Simulation summary

Crystal & System & Method & Remark & Result \\
\hline
amorphous In-Ga-Zn-O (In:Ga:Zn = 5:1:6) & Zn atom (bonded to 4 O; 2.70 Å from the defect) at interstitial H (charge +1; as a hydroxyl; nearest metals Zn at 2.5 Å, In at 2.5 Å, Ga at 2.6 Å, Zn at 2.7 Å and Zn at 3.0 Å) & DFT-r2SCAN & such values missed their lab check; a learned potential made the glass; includes a lasting rearrangement of the glass & quadrupole coupling C_Q of ⁶⁷Zn 31.5 MHz; field-gradient asymmetry η 0.27 \\
surface reaction SiH$_2$I$_2$_ads → SiH$_2$I_ads + I_ads on single-crystal Mo(321) & - & RPBE//rev-vdW-DF2 & it probably has a faster way to split; no saddle, as the path falls straight to the products; a reactant or product has no intact minimum; further bonds break past the saddle & energy of the proposed path's top relative to the gas-phase reactant -2.81 eV \\
GaN & As-on-Ga substitution ($\mathrm{As_{Ga}}$), net spin 0 μB at charge +2 and 1 μB at charge +1 & DD-r2SCAN & one charge is never the lowest (negative U); such barriers missed their lab check, and real ones can be far lower & classical capture barrier from the configuration-coordinate curves (hole capture at charge +1) 0.41 eV \\
full-Heusler SnNi$_2$Sc & r2SCAN structure & DFT-r2SCAN & - & ballistic conductance per area (across the (001) plane) 0.525 ×10¹⁵ S/m²; ballistic conductance per area (across the (110) plane) 0.584 ×10¹⁵ S/m²; ballistic conductance per area (across the (111) plane) 0.612 ×10¹⁵ S/m² \\
bare TiN(100) surface & surface Ti atom (bonded to 5 N, and to O of the adsorbate; 0.3 Å above the adsorbate-free surface's top heavy atom; one of 4 alike) beside intact adsorbed RuO4, coverage 0.86 per nm² & PBEsol ΔSCF on r2SCAN+rVV10 geometries & its lab check passed, but had no case like this; partly dissociated, with a bond stretched by over 18%; its calibration, in a metal, may not carry over & core-level Ti 2p3/2 binding energy (from the Fermi level, calibrated to one measured line) 455.16 eV \\
aqueous cleavage of the Si-H bond of Si(BH3⁻)(SiH3)(OH)-H (a cluster model of silicon with boron) by F⁻ & 3 further explicit waters, etchant at 1 mol/L, an alternative to the lowest path found, associative path & ωB97M-V/SMD//B3LYP-D4 & this method missed its lab check; continuum solvation is poor at so high a charge & Gibbs energy barrier at 25 °C (largest rise from the reactants or any minimum reached first) 106.4 kJ/mol \\
hcp Ru(11-20) roughened by 0.25 monolayer of its own atoms on random lattice sites & mean of 2 samples, 80 Å² surface cell & LAK + Boltzmann transport & the same calculation in r2SCAN missed its lab check & diffuseness 1 - p of electron scattering (share of drift momentum lost, 0 if specular) 0.785; added resistivity times thickness per surface of a thick film (averaged over current directions) 6.03 μΩ cm nm; added resistivity times thickness per surface of a thick film (current along [0001]) 3.19 μΩ cm nm; added resistivity times thickness per surface of a thick film (current along [1-100]) 8.87 μΩ cm nm \\
gas-phase reaction Mo(CH2CHCH2)4 → Mo(CH2CHCH2)2 + CH2CHCH2CH2CHCH2 & - & transition-state theory on ωB97M-V//PBE0-D3(BJ) with Lindemann falloff & this method missed its lab check on main-group rates; the saddle lies below the separated products; unsure, as CCSD(T) disagrees; a ground state's spin is unsure; the products need a change of spin & log10 of the rate constant in s⁻¹ (300 °C, in 100 Pa of N2) 1.0 \\
bond scission in CH$_3$CCH* yielding CH$_3$CC* + H* on hexagonal MoSi$_2$(10$\bar{1}$1) terminated by Si atoms & - & harmonic transition-state theory on RPBE//rev-vdW-DF2 & a much lower path may exist & log10 of the forward rate constant in s⁻¹ (200 °C) -2.5; log10 of the forward rate constant in s⁻¹ (300 °C) 0.3; log10 of the forward rate constant in s⁻¹ (400 °C) 2.2; log10 of the backward rate constant in s⁻¹ (300 °C, per site at unit coverages) 3.1; log10 of the reaction probability per collision from the gas (300 °C) -3.5 \\
gas-phase dissociative ionization e⁻ + W(SiMe3)F5 → WF5 + SiMe3⁺ + 2 e⁻ & - & r2SCAN-D4//ωB97X-D3(BJ) & not checked against measurements & thermochemical threshold energy at 0 K 8.32 eV \\
Ge & C at a substitutional site ($\mathrm{C_{Ge}}$), neutral, 1e20 defects/cm³, 300 K, relaxation-time approximation & r2SCAN + T-matrix and Boltzmann transport & this method missed its lab check & phonon frequency (below which 50% of the heat is carried) 1.3 THz; phonon mean free path (below which 50% of the heat is carried) 590 nm \\
protonolysis reaction WCl$_5$ + HN(CH$_3$)$_2$ → W(N(CH$_3$)$_2$)Cl$_4$ + HCl in the gas phase & - & r2SCAN-D4//ωB97X-D3(BJ) & the same calculation in ωB97M-V missed its lab check on activation energies; strong spin-orbit coupling is left out & activation enthalpy at 298 K (from separated reactants, doublet path) 6.0 kJ/mol \\
SiHMe3 adsorbed on amorphous SiO2 with 4.1 OH per nm² & coverage 0.69 per nm², intact & r2SCAN+rVV10 & this method missed its lab check; one small patch, and a learned potential made the glass; the surface is metastable, as it has a lower form & adsorption energy (negative if bound) -0.65 eV \\
I atom loss from gaseous GeCl$_2$I$_2$ to form GeCl$_2$I & - & CCSD(T)//ωB97X-D3(BJ) & not checked against measurements & bond dissociation energy at 0 K 2.43 eV \\
AlN(0001) with 3/4 ML NH$_2$ and 1/4 ML NH$_3$ on the top-layer Al atoms & reaction Ru(PhEt)(Et-chd) → Ru(PhEt)* + Et-chd (Ru(PhEt)(Et-chd) = (1-ethyl-1,4-cyclohexadiene)(ethylbenzene)ruthenium), 1.00 nm² cell, gas at 10 Pa & transition-state theory on HSE06-D3(BJ)//r2SCAN+rVV10 & r2SCAN+rVV10 missed its lab check on sticking probabilities; a lower path may exist; an upper limit; crowded by its periodic images; from a constrained structure, not a true saddle; the polar slab has an unscreened field; with estimated vibrations & Arrhenius activation energy of the reaction from the adsorbed state (250 °C) 2.14 eV; log10 of the rate constant of the reaction from the adsorbed state in s⁻¹ (250 °C) -10.1 \\
one Mo atom filling a single Co vacancy 0.9 Å beneath the Co/Si-terminated (100) facet of CoSi & - & rev-vdW-DF2 & this method missed its lab check on pure metals & segregation energy (from the like site 4.3 Å deep, negative if this site is favored) -0.88 eV \\